Crystal  Symmetry  Functional  R at λ = 450 nm [%]  R at λ = 550 nm [%]  R at λ = 633 nm [%]  R at λ = 650 nm [%]
RuNi3Y2Ge4  P-4m2, No. 115  DFT (r2SCAN)  46  51  49  52
ZrCuRbTe2S  Cmcm, No. 63  r2SCAN+rVV10  31  39  36  36
GaMg3La4  P4/mmm, No. 123  DFT (r2SCAN)  56  57  60  61
SnGaSr2P  P2_1/m, No. 11  r2SCAN+rVV10  38  38  39  39
InPtBiO6  P4_2nm, No. 102  DFT (r2SCAN)  29  27  27  27
In8AuLa2  P4/mmm, No. 123  DFT (r2SCAN)  64  70  71  71
Hf3S4  Cmmm, No. 65  DFT (r2SCAN)  35  63  71  72
GaInPt6Ba2  R-3m, No. 166  DFT (r2SCAN)  52  50  54  55
GaIrRhFe  F-43m, No. 216  DFT (r2SCAN)  58  57  53  52
ZnNb5  P4/mmm, No. 123  DFT (r2SCAN)  56  62  63  64
Zn2Ag3Ca3  Cmcm, No. 63  DFT (r2SCAN)  72  74  73  73
Co4YCaP4  P4/mmm, No. 123  DFT (r2SCAN)  40  45  47  47